Simulation summary

* Sc2Ir2Al (Immm), (001) surface: DFT (r2SCAN) (remark: on (001), C next to Sc, H to Ir) DFT-r2SCAN energy of side-by-side CH4 dissociation products -0.39 eV
* yttrium gallium garnet (Ga5Y3O12), fluorine at an interstitial site (F_i): r²SCAN, against HSE06's band edges donor level below the CBM 3.03 eV, depth ΔE of the deepest defect level from the closer of Ec and Ev 2.32 eV, acceptor energy level EA measured from the top of the valence band 2.32 eV